double perovskite Ba2ScSbO6 was studied in r2SCAN, where its ρ_calc equals 6.42 g/cm3, its formation energy with respect to competing phases equals -126 meV per atom and its cohesive energy E_c equals 5.72 eV per atom. In the lab, Ba2ScSbO6 (tetragonal) shows a density of 6.54 g/cm³.
Within r2SCAN+rVV10, Mg2HgO3 (R-3m) is found to have a ρ_calc of 7.06 g/cm3, a formation energy with respect to competing phases of 22 meV per atom and a cohesive energy E_c of 4.30 eV per atom.
Within r2SCAN, NiAuTe (C2/m) is found to have a ρ_calc of 11.44 g/cm3, a formation energy with respect to competing phases of 43 meV per atom, a cohesive energy E_c of 3.54 eV per atom and a DOS(E_F) of 0.48 per eV per atom.
Within r2SCAN, Y2Ti2Si3 (C2/c) is found to have a ρ_calc of 4.44 g/cm3, a formation energy with respect to competing phases of 21 meV per atom, a cohesive energy E_c of 5.34 eV per atom and a DOS(E_F) of 0.61 per eV per atom.